DFT results

According to r2SCAN, AgMnSe2 in Pm has a me* of 0.79 m_e. According to r2SCAN+rVV10, sodium lanthanum osmium iodide (NaLa6OsI12) in R-3 has a me* of 33.00 m_e. According to r2SCAN+rVV10, Na3Tm2ScTe6 in C2/m has a me* of 0.57 m_e. According to r2SCAN+U, nickel chromium oxide (NiCr2O6) in P-1 has a me* of 10.00 m_e. According to r2SCAN+U, Mn3VO8 in Cmc21 has a me* of 8.50 m_e. At the r2SCAN level, barium copper plutonium oxide (Ba3Cu2PuO9) in C2/m shows a me* of 2.40 m_e. At the r2SCAN+rVV10 level, rubidium palladium sulfide (Rb2PdS2) in Immm shows a me* of 0.95 m_e. According to r2SCAN, BaMgO2 in Cmcm has a me* of 0.57 m_e. According to r2SCAN+rVV10, Sr2ZnBiP in P21/m has a me* of 0.64 m_e. According to r2SCAN+rVV10, AuGeF6 in P-1 has a me* of 44.00 m_e. At the r2SCAN level, LiHoP4O12 in C2/c shows a me* of 0.53 m_e. According to r2SCAN, AgPbCuO4 in Imma has a me* of 1.80 m_e. At the r2SCAN level, LiCe2CuO2Se2 in P-4m2 shows a me* of 2.20 m_e. According to r2SCAN+U, KNaMoF6 in P-31c has a me* of 41.00 m_e. According to r2SCAN, cesium rubidium lutetium fluoride (Cs2RbLuF6) in Fm-3m has a me* of 0.48 m_e. At the r2SCAN+rVV10 level, KInZrCl6 in P-31c shows a me* of 1.90 m_e. At the r2SCAN level, Sr3Th3PuN8 in R-3m shows a me* of 6.20 m_e. At the r2SCAN+rVV10 level, C8H10BaN4O8 in P-1 shows a me* of 2.40 m_e. According to r2SCAN+rVV10, cesium iron titanium sulfide (Cs2FeTiS4) in Fddd has a me* of 8.60 m_e. At the r2SCAN+rVV10 level, SrSeO3 in P2_1/c shows a me* of 2.80 m_e. At the r2SCAN+U level, Ba2GaMoO6 in I4/mmm shows a me* of 1.80 m_e. According to r2SCAN, Ta2CoRhSn2 intermetallic in Pm has a me* of 1.50 m_e. According to r2SCAN, silver scandium hafnium sulfide (Ag3Sc3HfS8) in C2/m has a me* of 0.97 m_e. At the r2SCAN+U level, lithium manganese chromium fluoride (LiMnCr2F8) in Cmm2 shows a me* of 5.60 m_e. At the r2SCAN level, indium aluminum oxide (InAlO3) in P6_3/mmc shows a me* of 0.30 m_e. At the r2SCAN+rVV10 level, C13H10N2O3 in P-1 shows a me* of 6.20 m_e. According to r2SCAN+U, thallium manganese tin fluoride (Tl3Mn2SnF9) in P-3m1 has a me* of 0.91 m_e. At the r2SCAN level, lithium thulium zirconium sulfide (Li3Tm3ZrS8) in R-3m shows a me* of 0.71 m_e. According to r2SCAN+U, zinc blende CoO has a me* of 0.39 m_e. According to r2SCAN+rVV10, CdH10C8O12 in P-1 has a me* of 3.30 m_e. According to r2SCAN, strontium cerium zinc nitride (SrCe2ZnN4) in Cmcm has a me* of 10.00 m_e. According to r2SCAN, strontium aluminum hafnium oxide (Sr3Al2HfO8) in P-3m1 has a me* of 0.47 m_e.